Task: estimate the r2SCAN meta-GGA result for NaNb6O15F [Amm2].
Answer: DOS effective mass md* of the conduction band 1.5 m0, electron effective density of states (Nc) at 300 K 4.4e+19 cm^-3, energy separation to the next conduction band 0.04 eV, effective mass of a hole (m*h) 3.6 m0, mdh* 4.4 m0 and Nv at 300 K 2.3e+20 cm^-3

Task: estimate the r2SCAN meta-GGA result for Hf4AuInN2 [P-6m2].
Answer: number of electrons in occupied 5d states per Hf atom 2.8, centroid of the occupied Hf 5d PDOS (EF = 0) -3.02 eV, number of electrons in occupied 5d states per Au atom 9.5, centroid of the occupied Au 5d PDOS (EF = 0) -4.87 eV, number of electrons in occupied 5s states per In atom 1.1 and centroid of the occupied In 5s PDOS (EF = 0) -5.86 eV